Simulation summary

Within mBEEF, substitutional Cd on the Pd site (CdPd) in Pd2B in Pnnm (1 of 16 replaced) is found to have a DOS within ~0.4 eV of E_F of 0.237 states/eV per atom.
Within r²SCAN+rVV10, Ta4CrFe3 in P4/mmm is found to have a DOS within ~0.4 eV of E_F of 0.704 states/eV per atom, a spin polarization near the Fermi level of 23.42 % and a maximum site-projected spin moment of 1.710 Bohr magnetons.
A (101) slab of CaNiAgGe in P4/nmm (slab thickness = 11.0 Å) was studied in HSE06, where its work function Φ equals 3.4 eV.
Within r²SCAN+SOC, a neutral C interstitial in TiNb2Ru4Al in R-3m (32-atom cell, from the pure elements) is found to have a formation energy of 0.5 eV.